When Fe2Pt2Al (space group C2/m) is calculated with PBEsol (remark: without LO-TO splitting), the top optical phonon is 323 cm⁻¹.
We ran r²SCAN on CaPtAl3 (space group I4mm) and found that its density is 5.357 g/cm³, its mean distance to the nearest neighbour is 2.624 Å, its lattice constant a is 4.213 Å, its lattice constant c is 11.04 Å and its mean distance from the Ca site to its 16 nearest neighbours is 3.348 Å.
When SiGe9 (space group I-4m2) is calculated with HSE06 (remark: without LO-TO splitting), the top optical phonon is 403 cm⁻¹.
We ran MACE-MPA-0 (machine-learned potential) on In3Al3PAs5 (space group P3m1) and found that its volume is 26 Å³ per atom.
When Ba2SnS3 (space group P-3m1) is calculated with PET-OMAD-S (machine-learned potential), the elastic constant C44 is 37.65 GPa, the Poisson's ratio (Hill average) is 0.292, the longitudinal speed of sound in a polycrystal is 4.196 km/s, the transverse speed of sound in a polycrystal is 2.276 km/s and the elastic Debye temperature is 245.2 K.
We ran r²SCAN on LaAl2LuO6 (space group P3m1) and found that its hole mass (harmonic mean over directions) is 1.667 m_e.
When MgHgF4 (space group P4/mmm) is calculated with SevenNet-0 (machine-learned potential), the volume is 13 Å³ per atom.
We ran r²SCAN on MgCd5Se4Te2 (space group P31m) and found that its energy of formation is -0.8 eV per atom.
When Ti8MgCd3 (space group C2/m) is calculated with HSE06, the highest zone-centre vibration of the computed cell is 324.0 cm⁻¹ and the energy of mixing from Ti2Mg and Ti2Cd in the I4/mmm structure is -11.02 meV/atom.
We ran Stillinger-Weber (force field) on HgZnSeS (space group Cc) and found that its shear modulus (Hill average) is 27.22 GPa, its Young's modulus (Hill average) is 72.31 GPa, its highest zone-centre vibration of the computed cell is 431.6 cm⁻¹, its energy of mixing from HgZnS2 and HgZnSe2 in the I-42d structure is 5.026 meV/atom, its Poisson's ratio (Hill average) is 0.328 and its longitudinal speed of sound in a polycrystal is 4.032 km/s.
When CaCdAsH (space group P63mc) (+0.5% uniaxial strain along [11-20]) is calculated with r2SCAN+D3(BJ), the energy relative to the unstrained cell is 0.135 meV/atom and the uniaxial stress, positive in tension is 0.437 GPa.
We ran PET-MAD-S 1.6+D3(BJ) (machine-learned potential) on Cd2Hg3STe4 (space group Cm) (-2.4% [010] uniaxial strain, lateral dimensions fixed) and found that its lowest optical phonon at the zone centre (negative if imaginary) is 18.77 cm⁻¹.
We ran HSE06 on Pd3PtAg2S6 (space group P-3m1) and found that its lowest optical phonon at the zone centre (negative if imaginary) is 40.13 cm⁻¹.
When ScMoFe4 (space group F-43m) is calculated with PET-OMat-S (machine-learned potential) (remark: without LO-TO splitting), the top optical phonon is 360 cm⁻¹.
We ran PET-MAD-S 1.6 (machine-learned potential) on Zr2PtPd (space group Cmmm) and found that its bulk modulus is 132 GPa.
We ran WC on V5Ga (space group Cmmm) and found that its density of states within about 0.2 eV of the Fermi level is 1.016 states/eV per atom.
When Ti2TaVC4 (space group P2/m) is calculated with PBEsol, the resistivity at 300 K is 25 μΩ cm.
When PdPt2As2 (space group R-3m) is calculated with PBEsol, the volume is 17 Å³ per atom.
When HfCl4 (space group I-42m) (in the TiCl4 lattice) is calculated with rVV10 (remark: without LO-TO splitting), the top optical phonon is 371 cm⁻¹.
When CaCuGa2Si (space group Imm2) is calculated with PET-OMat-S (machine-learned potential), the energy of formation is -0.3 eV per atom.
When LaAsO4 (space group I41/amd) is calculated with r²SCAN, the lowest optical phonon at the zone centre (negative if imaginary) is 88.55 cm⁻¹.
When Co2RuSi2 (space group I4/mmm) (+2% biaxial strain in the (001) plane) is calculated with PBEsol (remark: without LO-TO splitting), the top optical phonon is 523 cm⁻¹.
We ran LDA on RbCaSbCl6 (space group P312) (remark: doubtful: it relaxed to a cell whose proportions differ from the given one's by over 8%) and found that its energy of formation is -1.9 eV per atom.
When Na2ZnSnSe3S (space group Cm) is calculated with AM05+U, the mean electron mass is 0.20 electron masses.